Crystal	Space group	System	Functional	Remark	Phonon frequency at which cumulative κ_lat reaches 50% of the total [cm-1]	Phonon frequency at which cumulative κ_lat reaches 90% of the total [cm-1]
orthorhombic ordered Hg0.5Cd0.5Te	Pmn21, #31	300 K	r²SCAN+rVV10	-	29	73
orthorhombic CaO2	Immm, #71	300 K	r²SCAN	-	127	266
rhombohedral Mg3In2S6	R3, #146	300 K	r²SCAN+rVV10	-	35	127
beta-Ga2O3	C2/m, #12	300 K	r²SCAN	-	79	220
monoclinic Sr2FeSbO6	P21/c, #14	300 K	r²SCAN+U	-	84	327
tetragonal InAlMoO6	P42nm, #102	600 K	r²SCAN	-	81	227
LiUO2(BO3)	P21/c	at 600 K	r²SCAN	-	45	202
EuMnSbF	P4/nmm	at 300 K	r²SCAN	-	50	113
tetragonal ThAgPO	P4/nmm, #129	600 K	r²SCAN	These force constants put the top of the spectrum at 499 cm⁻¹, where frozen waves give 563, so the fit is doubtful	79	345
triclinic K4PbO4	P-1, #2	300 K	r²SCAN	-	33	116
monoclinic Ba3Al10TiO20	C2/m, #12	300 K	r²SCAN	-	53	313
monoclinic Ba3Y2Cu2PtO10	C2/m, #12	600 K	r²SCAN	-	54	267
Na2BeGeO4	P21/c	at 600 K	r²SCAN	-	64	247
rhombohedral MoB2	-	600 K	r²SCAN	-	131	230
triclinic CuZnP2O7	P-1, #2	300 K	r²SCAN	-	59	179
NiAs-type ScTe	P63/mmc, #194	300 K	r²SCAN+rVV10	-	64	112
Ba3MnRu2O9	P-3m1	at 300 K	r²SCAN+U	-	65	183
triclinic MgGaAlTe3Se	P1, #1	600 K	r²SCAN+rVV10	-	33	73
monoclinic Mg2ZnTe3	Cc, #9	300 K	r²SCAN+rVV10	-	30	69
Zn2Ge3O8	C2/m	at 300 K	r²SCAN	-	67	191
rhombohedral Zn2AlCr3S8	R-3m, #166	600 K	r²SCAN	-	58	157
monoclinic YCu2O4	C2/c, #15	300 K	r²SCAN	-	75	168
rhombohedral BiInO3	R-3, #148	300 K	r²SCAN	-	43	231
tetragonal CsNaTe	P4/nmm, #129	300 K	r²SCAN+rVV10	-	30	73
tetragonal Zr3Si	P42/n, #86	600 K	r²SCAN	-	59	104
KNaMnO2	Cccm	at 300 K	r²SCAN+U	-	62	248
monoclinic Mg5CoO6	C2/m, #12	300 K	r²SCAN+U	-	107	353
calcium titanate-type MgAl2O4	-	300 K	r²SCAN	-	152	410
orthorhombic TiOBr	Pmmn, #59	300 K	r²SCAN+U+rVV10	-	79	343
orthorhombic Cu4O(PO4)2	Pnma, #62	300 K	r²SCAN	-	39	224
trigonal MnPS3	P-31m, #162	300 K	r²SCAN+rVV10	-	43	96
hexagonal BaFe4O7	P63/m, #176	300 K	r²SCAN+U	-	52	226